Calculated properties

ωB97M-V/SMD//B3LYP-D4 predicts that the aqueous cleavage of the Sn-O bond of Sn(OH)3-OGa(OH)2(H2O) (a cluster model of an oxide of In, Ga, Zn or Sn, such as IGZO or ITO) by F⁻ (3 further explicit waters, etchant at 1 mol/L, a path on which the metal first binds the new group) (remark: this method missed its lab check; the change with temperature is unreliable; the metal has fewer neighbors than in many solids, so may react far more easily than its film; the metal may hold too few waters; ωB97M-V's barriers on metals are below measured ones; forms with a further bridge, which can be much lower, were left out) has a Gibbs energy barrier at 80 °C (largest rise from the reactants or any minimum reached first) of 48.1 kJ/mol and a log10 of the Eyring rate per bond in s⁻¹ (80 °C, 1 mol/L of etchant) of 5.8.